Within GFN1-xTB (tight binding), Ga_Si (site 5 of 7) in MoSi7C8 [R3m] (14.3% Ga substitution) (remark: doubtful: the average over energy may be far from the value at the Fermi level itself, and can even change the other way) is found to have a density of states within about 0.4 eV of the Fermi level of 0.135 states/eV per atom. Within PBE, Se_S (site 2 of 2) in 4H-ZnS (sublattice concentration 1/16) is found to have a theoretical widest gap near the Fermi level of 2.140 eV and a theoretical gap between filled and empty levels of 2.140 eV. In the lab, undoped ZnS (4H, P63mc) shows a band gap of 3.85 eV. Within HSE06@PBE, the (010) surface of Cd2HgSTe2 [Imm2] (8.9 Å film) is found to have an ionization energy of 5.72 eV. The (11-20) surface of NaBiS2 [R-3m] (8.0 Å film) was studied in HSE06@PBE, where its electron affinity equals 2.69 eV. The (010) surface of Na3Ag2F5 [Immm] (4.9 Å film) was studied in PBE, where its mean distance to the nearest neighbour equals 2.379 Å, its distance between the film's outermost nuclei equals 2.704 Å and its shortest distance between two atoms equals 2.339 Å. Within PBEsol, neutral V_Ta in TiTaAl6 [Cmmm] (calculated in a cell of 32 atoms) is found to have a density of states within about 0.4 eV of the Fermi level of 0.337 states/eV per atom. A (110) slab of Fe2CoNi [P4/mmm] (8.1 Å thin film) was studied in PBEsol, where its work function equals 4.88 eV. SnGeSi4O12 [C2] was studied in PBEsol, where its hole mass (harmonic mean over directions) equals 3.033 m_e and its energy of mixing from GeSi2O6 and SnSi2O6 in the C2 structure equals 3.767 meV/atom. A (100) slab of Y2ScInN4 [I-4m2] (4.8 Å thin film) was studied in PBE, where its electron affinity equals 2.43 eV. A 2D sheet of NbWSe4 [Pmn2_1] (2-layer-thick film) was studied in PBE+D3(BJ), where its cleavage energy equals 0.66 J/m2. Within PET-MAD-S 1.6 (machine-learned potential), CsK3 [P4/mmm] is found to have a volume of 84.0 Å³/atom. Within PBEsol, neutral V_Zr (site 1 of 2) in HfZr3O8 [Amm2] (pure-element reservoirs, 24-atom supercell) is found to have a defect formation energy of 16.49 eV. spinel MnFe2O4 [Fd-3m] was studied in LDA (VWN) (remark: not the ground state), where its density of states within about 0.4 eV of the Fermi level equals 1.143 states/eV per atom, its spin polarisation near the Fermi level equals -4.68 % and its largest spin moment on one atom equals 3.386 μB. In experiments on it, the ordered moment is 4.6 μB (spinel, for Mn, 4.2 K, tetrahedral A-site average, about 81% Mn, rest Fe, neutron diffraction). A (11-20) slab of Ga2Al3As5 [R3m] (4.1 Å thin film) was studied in PBE, where its surface energy equals 0.51 J/m2. A (010) slab of In3PAs2 [Imm2] (6.3 Å thin film) was studied in HSE06, where its ionization energy equals 5.40 eV. Within r2SCAN, a (100) slab of WGeSi [Ibam] (8.0 Å thin film) is found to have a theoretical band gap of 0.00 eV.